{"compound": "reaction Zr(CH3O)(MeCp)* → Zr(MeCp)* + CH3O* on Al-terminated D023-ZrAl3(110)", "method": "harmonic transition-state theory on r²SCAN+rVV10//rev-vdW-DF2", "remark": "the same calculation in rev-vdW-DF2 missed its lab check on barriers", "log10 of the forward rate constant in s⁻¹ (200 °C)": 3.1, "log10 of the forward rate constant in s⁻¹ (300 °C)": 4.8, "log10 of the forward rate constant in s⁻¹ (400 °C)": 6.0, "log10 of the backward rate constant in s⁻¹ (300 °C, per site at unit coverages)": 3.6}
{"compound": "F transfer from adsorbed CH₃F to the Si/Ti-terminated C54-TiSi₂(131) surface (unit cell with a < b < c) to give CH₃* and F*", "method": "harmonic transition-state theory on r²SCAN+rVV10//rev-vdW-DF2", "remark": "the same calculation in rev-vdW-DF2 missed its lab check on barriers; a structure isn't fully relaxed", "log10 of the forward rate constant in s⁻¹ (200 °C)": 9.2, "log10 of the forward rate constant in s⁻¹ (300 °C)": 10.1, "log10 of the forward rate constant in s⁻¹ (400 °C)": 10.7, "log10 of the backward rate constant in s⁻¹ (300 °C, per site at unit coverages)": -9.5, "log10 of the reaction probability per collision from the gas (300 °C)": 0.0}
{"compound": "the reaction Cu(cyclo[CCHCHCHCH])(P(CH3)3)* → Cu(P(CH3)3)* + cyclo[CCHCHCHCH]* on Al/Cu-terminated θ-CuAl2(101)", "method": "harmonic transition-state theory on optB88-vdW//rev-vdW-DF2", "remark": "the same calculation in rev-vdW-DF2 missed its lab check on barriers", "log10 of the forward rate constant in s⁻¹ (200 °C)": 10.9, "log10 of the forward rate constant in s⁻¹ (300 °C)": 11.1, "log10 of the forward rate constant in s⁻¹ (400 °C)": 11.2, "log10 of the backward rate constant in s⁻¹ (300 °C, per site at unit coverages)": 7.4}
{"compound": "elementary step N₂H₄* ⟶ NH₂NH* + H* on a Ru(101̄5) surface precovered with 2,3-dimethylbutadiene at 1.2 nm⁻²", "system": "1.69 nm² cell, dmbd: 2,3-dimethylbutadiene", "method": "harmonic transition-state theory on RPBE//rev-vdW-DF2", "log10 of the forward rate constant in s⁻¹ (200 °C)": 7.4, "log10 of the forward rate constant in s⁻¹ (300 °C)": 8.4, "log10 of the forward rate constant in s⁻¹ (400 °C)": 9.1, "log10 of the backward rate constant in s⁻¹ (300 °C, per site at unit coverages)": 4.0}
{"compound": "*CCH₂CHCCCHCHC + *O → *CCHCHCCCHCHC + *OH on Ir(100)", "method": "harmonic transition-state theory on optB88-vdW//rev-vdW-DF2", "remark": "the same calculation in rev-vdW-DF2 missed its lab check on barriers; a much lower path may exist", "log10 of the forward rate constant in s⁻¹ (200 °C, per site at unit coverages)": 1.2, "log10 of the forward rate constant in s⁻¹ (300 °C, per site at unit coverages)": 3.4, "log10 of the forward rate constant in s⁻¹ (400 °C, per site at unit coverages)": 4.9, "log10 of the backward rate constant in s⁻¹ (300 °C, per site at unit coverages)": 1.8}
{"compound": "surface reaction CH₃C(CH₂)NH₂_ads → CH₂C(CH₂)NH₂_ads + H_ads on NiSi(010) terminated by both Ni and Si atoms (axis convention b < a < c)", "method": "harmonic transition-state theory on r²SCAN+rVV10//rev-vdW-DF2", "remark": "the same calculation in rev-vdW-DF2 missed its lab check on barriers; a much lower path may exist", "log10 of the forward rate constant in s⁻¹ (200 °C)": -2.7, "log10 of the forward rate constant in s⁻¹ (300 °C)": 0.2, "log10 of the forward rate constant in s⁻¹ (400 °C)": 2.3, "log10 of the backward rate constant in s⁻¹ (300 °C, per site at unit coverages)": 0.3, "log10 of the reaction probability per collision from the gas (300 °C)": 0.0}
{"compound": "the reaction SiClN(C(CH3)(NCH3))(CH3)* → SiN(C(CH3)(NCH3))(CH3)* + Cl* on Co/Si-terminated CoSi2(110)", "method": "harmonic transition-state theory on optB88-vdW//rev-vdW-DF2", "remark": "the same calculation in rev-vdW-DF2 missed its lab check on barriers; the saddle is mainly another motion than the bond's breaking", "log10 of the forward rate constant in s⁻¹ (200 °C)": 2.8, "log10 of the forward rate constant in s⁻¹ (300 °C)": 4.5, "log10 of the forward rate constant in s⁻¹ (400 °C)": 5.7, "log10 of the backward rate constant in s⁻¹ (300 °C, per site at unit coverages)": 2.6}
{"compound": "CHCCHCC* → CCCHCC* + H* on Al-precovered Al/Co-terminated CoAl(110) (14.3 Al/nm²)", "system": "0.91 nm² of surface per periodic cell", "method": "harmonic transition-state theory on rev-vdW-DF2", "remark": "this method missed its lab check on clean surfaces' barriers; the surface itself rearranges", "log10 of the forward rate constant in s⁻¹ (200 °C)": -2.9, "log10 of the forward rate constant in s⁻¹ (300 °C)": 0.1, "log10 of the forward rate constant in s⁻¹ (400 °C)": 2.2, "log10 of the backward rate constant in s⁻¹ (300 °C, per site at unit coverages)": 0.7}
{"compound": "reaction CO* → C* + O* on Al-terminated RuAl(100) precovered with 11.2 CO per nm²", "system": "1.07 nm² of surface per periodic cell", "method": "harmonic transition-state theory on optB88-vdW//rev-vdW-DF2", "remark": "the same calculation in rev-vdW-DF2 missed its lab check on clean surfaces' barriers; the surface itself rearranges", "log10 of the forward rate constant in s⁻¹ (200 °C)": -14.7, "log10 of the forward rate constant in s⁻¹ (300 °C)": -10.6, "log10 of the forward rate constant in s⁻¹ (400 °C)": -7.8, "log10 of the reaction probability per collision from the gas (300 °C, if the layer doesn't block it)": -23.1}
{"compound": "the reaction Ni(iPr-dad)2* → Ni(CH3CH(CH2)NCHCHNCH(CH3)CH3)(iPr-dad)* + H* on Al-terminated NiAl(100)", "system": "iPr-dad: 1,4-diisopropyl-1,4-diazabutadiene", "method": "harmonic transition-state theory on rev-vdW-DF2", "remark": "this method missed its lab check on barriers", "log10 of the forward rate constant in s⁻¹ (200 °C)": 2.2, "log10 of the forward rate constant in s⁻¹ (300 °C)": 4.1, "log10 of the forward rate constant in s⁻¹ (400 °C)": 5.4, "log10 of the backward rate constant in s⁻¹ (300 °C, per site at unit coverages)": -32.4, "log10 of the reaction probability per collision from the gas (300 °C)": 0.0}
{"compound": "step in which adsorbed NH₃ and adsorbed Cl react to give adsorbed NH₂ and adsorbed HCl on Si/Ti-terminated Ti₅Si₃(0001)", "method": "harmonic transition-state theory on RPBE//rev-vdW-DF2", "remark": "the program warned about an electronic state", "log10 of the forward rate constant in s⁻¹ (200 °C, per site at unit coverages)": -10.4, "log10 of the forward rate constant in s⁻¹ (300 °C, per site at unit coverages)": -6.2, "log10 of the forward rate constant in s⁻¹ (400 °C, per site at unit coverages)": -3.2, "log10 of the backward rate constant in s⁻¹ (300 °C, per site at unit coverages)": 9.2}
{"compound": "elementary step cyclo[C(CH₂O)CHCHCHCH]* + O* -> cyclo[C(CHO)CHCHCHCH]* + OH* on the Rh(100) surface", "method": "harmonic transition-state theory on rev-vdW-DF2", "remark": "this method missed its lab check on barriers", "log10 of the forward rate constant in s⁻¹ (200 °C, per site at unit coverages)": 1.2, "log10 of the forward rate constant in s⁻¹ (300 °C, per site at unit coverages)": 3.3, "log10 of the forward rate constant in s⁻¹ (400 °C, per site at unit coverages)": 4.7, "log10 of the backward rate constant in s⁻¹ (300 °C, per site at unit coverages)": 0.7}
{"compound": "reaction Al(CH3CH(CH2)CH3)2(Me-amd)* → Al(CH3CH(CH2)CH3)(Me-amd)* + CH3CH(CH2)CH3* on Al-terminated Ni2Al3(10-11)", "system": "Me-amd: N,N'-dimethylacetamidinate", "method": "harmonic transition-state theory on optB88-vdW//rev-vdW-DF2", "remark": "the same calculation in rev-vdW-DF2 missed its lab check on barriers; the barrier may be too low, as DFT didn't follow the whole path", "log10 of the forward rate constant in s⁻¹ (200 °C)": 7.1, "log10 of the forward rate constant in s⁻¹ (300 °C)": 8.1, "log10 of the forward rate constant in s⁻¹ (400 °C)": 8.7, "log10 of the backward rate constant in s⁻¹ (300 °C, per site at unit coverages)": -1.4, "log10 of the reaction probability per collision from the gas (300 °C)": 0.0}
{"compound": "the reaction MoO2I2* + Al* → MoO2I* + AlI* on Mo(110) precovered with 14.3 Al per nm²", "system": "1.12 nm² cell", "method": "harmonic transition-state theory on rev-vdW-DF2", "remark": "this method missed its lab check on clean surfaces' barriers; it may split as it lands; only an estimate, as no saddle converged; may be too fast, as any rise to the separated fragments isn't counted", "log10 of the forward rate constant in s⁻¹ (200 °C, per site at unit coverages)": 6.0, "log10 of the forward rate constant in s⁻¹ (300 °C, per site at unit coverages)": 7.1, "log10 of the forward rate constant in s⁻¹ (400 °C, per site at unit coverages)": 7.9}
{"compound": "reaction Al(CH3)* → Al* + CH3* on Al/Rh-terminated RhAl(110) precovered with 5.9 P per nm²", "system": "1.01 nm² of surface per periodic cell", "method": "harmonic transition-state theory on r²SCAN+rVV10//rev-vdW-DF2", "remark": "the same calculation in rev-vdW-DF2 missed its lab check on clean surfaces' barriers; the surface itself rearranges; the barrier may be too low, as DFT didn't follow the whole path", "log10 of the forward rate constant in s⁻¹ (200 °C)": -5.3, "log10 of the forward rate constant in s⁻¹ (300 °C)": -2.2, "log10 of the forward rate constant in s⁻¹ (400 °C)": 0.0, "log10 of the backward rate constant in s⁻¹ (300 °C, per site at unit coverages)": -0.2}
{"compound": "reaction Pt(CH3)2(cod)* + O* → Pt(CH3)2* + cyclo[CH(O)CH2CH2CHCHCH2CH2CH]* on Pt(111)", "system": "cod: 1,5-cyclooctadiene", "method": "harmonic transition-state theory on r²SCAN+rVV10//rev-vdW-DF2", "remark": "the same calculation in rev-vdW-DF2 missed its lab check on barriers; only an estimate, as no saddle converged", "log10 of the forward rate constant in s⁻¹ (200 °C, per site at unit coverages)": -2.0, "log10 of the forward rate constant in s⁻¹ (300 °C, per site at unit coverages)": 1.1, "log10 of the forward rate constant in s⁻¹ (400 °C, per site at unit coverages)": 3.3, "log10 of the backward rate constant in s⁻¹ (300 °C, per site at unit coverages)": -2.8}